Calculated properties

| compound | symmetry | system | method | remark | result |
|---|---|---|---|---|---|
| Mo1 Nb1 W2 | Pmmm | sheared by +2.25% between the [100] and [001] axes | PBEsol | - | electronic density of states near the Fermi level (within about 0.2 eV) 0.422 states/eV per atom; mean carrier speed at the Fermi energy 7.666 10⁵ m/s; strain-induced change in total energy 2.249 meV atom⁻¹; shear stress 2.179 GPa |
| Co1 Pd1 Si2 | P21 | - | SevenNet-0 (machine-learned potential) | - | enthalpy of formation -0.51 eV/atom |
| ordered NaZn0.5Hg0.5Br3 | P4/mmm | under 4.5 GPa pressure | PBEsol | - | electronic density of states near the Fermi level (within about 0.2 eV) 0.059 states/eV per atom |
| Ga1 Sb3 Te6 | Cm | - | LDA | doubtful: it includes the strain energy of another functional's geometry | enthalpy of formation -0.13 eV/atom |
| C1 Hf1 N1 Nb1 | R3m | - | r2SCAN+rVV10 | - | electronic density of states near the Fermi level (within about 0.2 eV) 0.323 states/eV per atom; mean carrier speed at the Fermi energy 6.774 10⁵ m/s |
| Bi1 Pb1 | P4/mmm | - | PBE | - | electronic density of states near the Fermi level (within about 0.2 eV) 0.527 states/eV per atom; mean carrier speed at the Fermi energy 11.01 10⁵ m/s |
| Ruddlesden-Popper Sr2ZrO4 | - | biaxial ε_∥ = +2.4%, (001) plane | PET-MAD-S 1.6 (machine-learned potential) | - | strain-induced change in total energy 12.90 meV atom⁻¹; mean in-plane normal stress in the tension-positive convention 5.291 GPa |
| Nb1 Se8 W3 | Pmm2 | [100] axis strained uniaxially by -3% | LAK | - | electronic density of states near the Fermi level (within about 0.4 eV) 0.242 states/eV per atom |